DFT results

ordered Zn0.5Cd0.25Hg0.25S0.75Se0.25 in Pm, No. 6, ε_biax = +2.4% in the (001) plane
functional: evGW0@r2SCAN
calculated lowest direct band-gap energy E_dir: 1.568 eV

PbInIr2 in P4/mmm, No. 123
functional: MS-PBEl
formation enthalpy: 0.34 eV atom⁻¹

Ti3SiC in Pm-3m
functional: DFT-PBEsol
frequency of the lowest Γ-point optical mode (negative values denote imaginary frequencies): 144.8 1/cm

RhIrCr2 in P4/mmm, No. 123
functional: PET-OMat-S (machine-learned potential)
max. Γ phonon freq. (computed cell): 245.9 1/cm